First-principles data

La2Ru3Fe in R-3m by OFR2 => DOS within ~0.4 eV of E_F 1.052 states/eV per atom, spin polarisation in the vicinity of the Fermi level -16.88 %, highest spin moment of any atom 2.496 Bohr magnetons
Fe4CoPt3 in C2/m, Pd substituting for Pt (next to 4 Co and 8 Fe), 1 in 12 by r²SCAN (remark: doubtful: the cells may differ in a second way, such as a distortion that only some of them made, so their differences needn't come from the stated change) => DOS within ~0.4 eV of E_F 0.586 states/eV per atom, spin polarisation in the vicinity of the Fermi level -57.66 %, total spin magnetic moment of the cell 61.32 Bohr magnetons, highest spin moment of any atom 3.284 Bohr magnetons
BaPtP2 in P2/m, neutral Ba vacancy, 32-atom cell by r²SCAN => DOS within ~0.4 eV of E_F 0.266 states/eV per atom
La3Y3ScSe8 in R-3m, v_{Se}^0 (5-fold site), 30-atom cell by HSEsol => DOS within ~0.4 eV of E_F 0.384 states/eV per atom